| crystal | system | theory | remark | magnitude of the difference between its faces' vacuum levels [eV] |
|---|---|---|---|---|
| M-phase (P21/c) Hf$_{0.5}$Zr$_{0.5}$O$_2$ (011) film with 8 layers of metal ions and vacuum on both sides | Hf and Zr ordered in alternating planes, 1 × (O → NH) per face per 38 Å² surface cell | r²SCAN on r²SCAN+rVV10 geometries | not checked against measurements; sensitive to the arrangement of H | 0.04 |